First-principles data

Q: What does HSE06 on r²SCAN geometries give for an O atom (neighbours Ga at 1.82 Å (which has 4 O), Zn at 2.02 Å (5 O), In at 2.08 Å (5 O); 2.38 Å from the defect) at an O vacancy (charge +2; the missing O was bonded to 1 In and 2 Ga; nearest metals In at 2.3 Å, Ga at 2.5 Å, Zn at 2.9 Å, Ga at 3.1 Å and Ga at 3.5 Å) in low-density amorphous InGaZnO$_{4}$ (5.53 g/cm³) (remark: such values missed their lab check; a learned potential made the glass)?
A: The ¹⁷O quadrupolar coupling constant C_Q is 5.95 MHz and the electric-field-gradient (EFG) asymmetry η is 0.47.